* Pd2TeSe6 (11-20) surface [P-31m], 13.4 Å film: r²SCAN calculated bandgap energy 0.16 eV
* ordered W0.5Mo0.5Se0.5Te1.5 [P3m1]: r²SCAN calculated widest gap in the density of states around E_F 0.403 eV, calculated HOMO-LUMO energy gap ΔE_HL 0.403 eV
* Rh7In [Fm-3m], neutral In vacancy, 32-atom cell: BLYP DOS near E_F (about ±0.4 eV) 1.206 states/eV per atom
* Ca2Pt3InAl4 [P-4m2]: HSE06 bulk elastic modulus 97 GPa
* Sr4Mg3Zn2, (110) surface slab, about 8 Å thick (on the ordered crystal's own axes), with In for the outermost Zn: PBEsol DOS near E_F (about ±0.2 eV) 0.948 states/eV per atom
* Nb2Au, (100) surface slab, about 8 Å thick, with W for the outermost Nb: AM05 (remark: doubtful: the average over energy may be far from the value at the Fermi level itself, and can even change the other way) DOS near E_F (about ±0.2 eV) 0.822 states/eV per atom
* Al4NAs3 [C2], neutral H interstitial, 48-atom cell, from the pure elements: AM05 (remark: doubtful: it includes the strain energy of another functional's geometry) E_f -0.36 eV
* NbMo11Al4 [I-42m], neutral Nb-on-Mo antisite (site 1 of 3), 32-atom cell, from the pure elements: MACE-MPA-0 (machine-learned potential) E_f -0.01 eV
* Ba2RhBiN [P4/mmm]: r²SCAN DOS near E_F (about ±0.4 eV) 0.402 states/eV per atom
* Ag8In [I4/mmm]: SevenNet-0 (machine-learned potential) (remark: without LO-TO splitting) ω_max(Γ) 129 cm⁻¹
* NiCuAl2 (110) surface [Fm-3m], 4.1 Å film: vdW-DF2 calculated bandgap energy 0.00 eV
* K2PdTe2 [Immm], (100) surface, 8.0 Å film: vdW-DF-cx work function 3.05 eV
* HgTlCl (100) surface [P4/nmm], 8.7 Å film: HSE12 (remark: doubtful: it includes the strain energy of another functional's geometry) surface energy σ 0.11 J/m2
* V7Pt [I4/mmm], Nb substituting for V (next to 4 Pt and 10 V), 1 in 28: r2SCAN+SOC substitution energy E_sub 0.17 eV
* ordered Sr0.5Ca0.5Al2O4 [Imm2], N_O (site 1 of 3), 1 in 24: HSE06 calculated HOMO-LUMO energy gap ΔE_HL 3.133 eV, total magnetization of the cell 1 Bohr magnetons, largest local magnetic moment (spin contribution) 0.554 Bohr magnetons
* MoVS3Te [P-6m2], Re_Mo (next to 6 S), 1 in 6: r²SCAN (remark: doubtful: it includes the strain energy of another functional's geometry) substitution energy E_sub 1.58 eV
* TiPt2Cu [I4/mmm]: PET-OMat-S (machine-learned potential) G_H 88.58 GPa, Hill Young's modulus E_H 232.0 GPa, elastic stiffness c11 276.0 GPa, elastic stiffness c12 171.9 GPa, elastic stiffness c13 159.9 GPa, elastic stiffness c33 290.4 GPa
* Ta2Ge [I4/mcm], (101) surface, 10.0 Å film: r²SCAN surface energy σ 2.21 J/m2
* TaW2Mo3C3 [Cm], neutral C vacancy (next to 2 Mo, 2 Ta and 2 W), 27-atom cell, from the pure elements: WC (remark: doubtful: it includes the strain energy of another functional's geometry) E_f 1.34 eV
* Ba5Ca [P4/mmm], neutral v_Ba (next to 8 Ba), 24-atom cell, Ca-rich: r²SCAN E_f 1.23 eV
* Hf3TiSSe7 [P3m1], neutral Se vacancy (site 2 of 7), 36-atom cell: rVV10 DOS near E_F (about ±0.4 eV) 0.401 states/eV per atom
* tetragonal KNbO3, Ca_K, 1 in 8: PBEsol (remark: doubtful) c-axis length 3.984 Å, change in cell volume per atom -1.301 %
* MgRu2Ge2 [I4/mmm], Mn_Mg, 1 in 5: r2SCAN+rVV10 DOS near E_F (about ±0.4 eV) 0.357 states/eV per atom, degree of spin polarisation around E_F -7.78 %, total magnetization of the cell 4.926 Bohr magnetons, largest local magnetic moment (spin contribution) 4.636 Bohr magnetons
* Ta4Nb2Mo [Cmmm]: HSE06 E_f 0.04 eV atom⁻¹
* HfZr3GaSi [C2]: PBEsol longitudinal sound speed in the polycrystalline material 5.414 km s⁻¹, aggregate shear-wave velocity V_S 3.162 km s⁻¹, Debye temperature derived from elastic moduli 390.5 K
* Co3Ni4 [I4/mmm], Ag_Ni (site 2 of 2), 12.5% Ag: r²SCAN DOS near E_F (about ±0.4 eV) 0.935 states/eV per atom, degree of spin polarisation around E_F -71.30 %, total magnetization of the cell 15.99 Bohr magnetons, largest local magnetic moment (spin contribution) 2.009 Bohr magnetons
* Hf7Zr3 [Immm]: r²SCAN E_f 0.05 eV atom⁻¹
* Rb2ScAlF4Cl4 [I4/mmm]: HSE03 energy relative to the composition-weighted average of RbScF2Cl2 and RbAlF2Cl2 in their P4/mmm forms -13.93 meV/atom
* CoNiSi2 (010) surface [Pmc21], 5.8 Å film: r²SCAN calculated bandgap energy 0.00 eV
* Ca2MgO3 [Immm]: MACE-MPA-0 (machine-learned potential) volume 12.7 A^3/atom
* ZrTiSnS6, neutral v_Sn in a sheet, 36-atom cell, from the pure elements: PET-OMAD-S (machine-learned potential) (remark: doubtful) E_f 2.51 eV
* Y2O3, (001) surface slab, about 13 Å thick: HISS ionization potential 5.16 eV